Calculated properties

r2SCAN+rVV10//rev-vdW-DF2 gives the elementary step SiH3Cl* → SiH2Cl* + H* on the Si termination of Mo3Si(110) at 5.9 nm⁻² I precoverage (1.35 nm² surface supercell) (remark: the same calculation in rev-vdW-DF2 missed its lab check on clean surfaces' barriers; the layer rearranges into a higher form than its reference, and a lower one may exist; getting through the layer probably has a higher barrier) an energy barrier for the surface reaction from the adsorbed initial state of 0.73 eV, an E_TS − E(separately adsorbed products) of 0.13 eV and an apparent activation energy relative to the gas-phase reactant of 0.48 eV.
r2SCAN+rVV10 predicts that ML GeSe (structure type: SnS) (biaxial strain of -4%, optimized from a polar starting geometry) (remark: not checked against measurements; the polarization's branch is taken from another method; another form is lower than the polar one) has a 2D electric polarization in the plane of the sheet of 517 pC/m and an effective charge per metal atom averaged over the polar displacement of 5.6 e.
r²SCAN gives hydrogen in an interstitial position adjacent to tin on the silicon site in alpha-quartz silica in P3_221 (lowest-energy configuration for each charge state) (remark: not checked against measurements) a charge-state transition level (0/+1) referenced to the VBM of 3.32 eV, a pressure coefficient of the (+1/0) charge transition level with respect to the valence band edge of 124 meV/GPa and a linear pressure coefficient of E_CBM − ε(+1/0) of -31 meV/GPa.
LDA gives substoichiometric polar Pca2_1 ZrO2 with uncompensated oxygen vacancies occupying 3.12% of the O sublattice (coherent with the polar phase's (001) plane at -2% biaxial strain, in its own energetically preferred orientation, Zr32O62 simulation cell) (remark: not checked against measurements) a relative energy with respect to the ferroelectric Pca2_1 film of -20.4 meV per formula unit.